Computed values

formula, space group, case, theory, remark, result
K4Ag2Se, No. 122, -, r2SCAN+rVV10, -, net moment 0.00 μB per atom
MgCu3, R-3m, (02-21) surface, r²SCAN, -, surface energy 1.39 J/m²
Sr14Ni7O27, No. 150, "Vac_O (q = 0) center, under oxygen-rich conditions", r²SCAN, -, defect formation energy 1.59 eV
Ti2Cu4Pb, Cmcm, -, r²SCAN, -, density 8.02 g/cm³; energy above competing phases 166 meV/atom; cohesive energy 3.91 eV/atom; states at Fermi level 0.42 per eV per atom
Cs3LuAs2, No. 72, -, r²SCAN, -, density 4.71 g/cm³; energy above competing phases -20 meV/atom; cohesive energy 2.88 eV/atom
PbGd15O24, No. 1, -, r²SCAN, -, density 7.74 g/cm³; energy above competing phases 15 meV/atom; cohesive energy 6.83 eV/atom
Ca8Ge15MoO40, No. 6, -, r2SCANh, -, computed band gap with spin-orbit coupling 2.15 eV; density 5.14 g/cm³; energy above competing phases 22 meV/atom
HfAl2Ge2, No. 164, (01-11) facet, r²SCAN, -, work function 4.26 eV
Ce2ZrO6, No. 15, (1 1 -1) facet, r²SCAN, -, surface energy 1.08 J/m²
Mn13(As6O12)2(OH)14, P-1, -, r2SCAN+U+rVV10, the magnetic order is undecided, largest atomic moment 4.28 μB; magnetisation 0.05 T; lead of parallel spins over the best other order -5 meV per magnetic atom
PaAl3, No. 221, -, r²SCAN, -, computed band gap 0.00 eV
Ta2N3, No. 12, non-spin-polarized, r²SCAN, -, volume 11.9 Å³ per atom
BeAlF5, No. 85, -, r²SCAN, -, bulk modulus 63 GPa
KSc3Zr2S6, R-3m, -, r²SCAN, -, energy of formation -1.92 eV per atom
PdTi35N36, No. 123, -, r²SCAN, -, energy of formation -1.86 eV per atom
NaCuMgTe2, No. 156, H_i center, "r2SCAN, against HSE06's band edges", -, "defect's donor level, below the conduction-band bottom 1.58 eV; defect's acceptor level, above the valence-band top 0.32 eV; defect's deepest level, from the nearer band edge 0.32 eV; formation energy of interstitial H⁺ at the valence-band top 1.42 eV"